First-principles data

compound  system  theory  remark  standard deviation of the whole ESR pattern from In, Ga and H hyperfine splittings [mT]  standard deviation of the whole ESR pattern from In, Ga and H hyperfine splittings (without the nucleus that adds most) [mT]  participation ratio of the spin (as a share of a cell of about 170 atoms)
a-In–Ga–Zn–O with cation ratio In:Ga:Zn = 3:1:2  O vacancy holding one H (charge 0; as H on metal; the missing O was bonded to 3 In and 1 Ga; nearest metals Zn at 1.7 Å, Ga at 1.8 Å, In at 2.5 Å, Zn at 2.9 Å and Zn at 3.5 Å)  HSE06 on r2SCAN geometries  not checked against measurements; a learned potential made the glass; this form is never the stable one in HSE06  66.9  17.8  0.041